Computed values

## ScLaC (space group Pmmn), neutral vacancy on the C sublattice, 36-atom cell
r²SCAN results
remark: doubtful: the average over energy may be far from the value at the Fermi level itself, and can even change the other way
near-Fermi-level density of states (DOS, window half-width ≈ 0.4 eV): 0.856 states/eV per atom